First-principles data

According to DFT-r2SCAN, Ir2AgZn3 (space group Cmmm) has a modulus of rigidity of 71.6 GPa, a Young's modulus (Y) of 190 GPa, a Poisson's ratio ν of 0.33, a density of 13.6 g/cm3, a bulk modulus of 183 GPa and an elastic anisotropy (universal index) of 1.1.